Calculations on P1 Ru1 S1 (P2₁) with r²SCAN yield a me* (DOS) of 2.4 m_e, an effective density of states in the conduction band at 300 K of 9.6e+19 cm⁻³, a gap to the next-higher conduction band of 0.01 eV, a hole effective mass of 0.97 m_e, an effective hole mass for density of states calculations of 1.5 m_e and a hole effective density of states (Nv) at 300 K of 4.5e+19 cm⁻³.
Calculations on C₁₈H₂₀Li₂O₁₂ (P-1) with r²SCAN+rVV10 yield a me* (DOS) of 17 m_e, an effective density of states in the conduction band at 300 K of 1.8e+21 cm⁻³, a gap to the next-higher conduction band of 1.01 eV, a hole effective mass of 1.6 m_e, an effective hole mass for density of states calculations of 2.8 m_e and a hole effective density of states (Nv) at 300 K of 1.2e+20 cm⁻³.
Calculations on As1 F6 Fr2 Rb1 (Fm-3m) with r²SCAN yield a me* (DOS) of 4.4 m_e, an effective density of states in the conduction band at 300 K of 2.3e+20 cm⁻³, a gap to the next-higher conduction band of 0.33 eV, a hole effective mass of 2.8 m_e, an effective hole mass for density of states calculations of 5.9 m_e and a hole effective density of states (Nv) at 300 K of 3.6e+20 cm⁻³.
With r²SCAN, we obtain for Er1 Mo4 Na5 O16 (I4₁/a) a me* (DOS) of 4.0 m_e, an effective density of states in the conduction band at 300 K of 2e+20 cm⁻³, a gap to the next-higher conduction band of 0.04 eV, a hole effective mass of 13 m_e, an effective hole mass for density of states calculations of 13 m_e and a hole effective density of states (Nv) at 300 K of 1.1e+21 cm⁻³.